Calculated properties

With DFT (r2SCAN), we obtain for the (11-20) surface of Ti4GaAlN2 (P-6m2) (7.4 Å film) a mean distance to the closest neighbouring atom of 2.186 angstrom, a film thickness (nucleus to nucleus) of 5.936 angstrom and a minimum nearest-neighbour distance of 1.940 angstrom.